{"compound": "LaMoRuP2", "space_group": "I-4m2, No. 119", "method": "DFT-r2SCAN", "enthalpy of formation [eV per atom]": -0.96}
{"compound": "Cr3Si-type Nb3Si", "method": "DFT-r2SCAN", "modulus of rigidity [GPa]": 77.3, "Young's modulus E [GPa]": 203, "transverse contraction ratio": 0.32, "ρ [g/cm3]": 7.69, "hydrostatic bulk modulus [GPa]": 185, "universal elastic anisotropy index": 0.06, "experiment": "Nb3Si (Ti3P type, P42/n): density 7.53 g/cm³"}
{"compound": "ZrIrGe", "space_group": "Pnma, No. 62", "method": "DFT-r2SCAN", "enthalpy of formation [eV per atom]": -0.97}
{"compound": "C12H8CdN2O5", "space_group": "P-1, No. 2", "method": "r2SCAN+rVV10", "C44 [GPa]": 16.2, "C55 [GPa]": 3.7, "C66 [GPa]": 6.7, "C14 [GPa]": -1.2, "C15 [GPa]": 1.7, "C16 [GPa]": 0.4}